Calculated properties

We ran DFT-r2SCAN on MoZn7 (Fm-3m, cubic) and found that its shear modulus is 52 GPa and its Young's modulus is 135 GPa.
We ran r²SCAN+rVV10 on Rb4OBr2 (P-62m, hexagonal) and found that its net moment is 0.00 μB per atom.
We ran the study of adsorption in HSE06 (starting from r²SCAN's structures) on a (01-12)-oriented surface of Cs2GeTe3O12 (R-3m, rhombohedral) (slab: large) and found that its adsorption energy of OH by HSE06 is 0.691 eV.
We ran DFT-r2SCAN on Hf3Sb (I-4, tetragonal) and found that its shear modulus is 56 GPa and its Young's modulus is 147 GPa.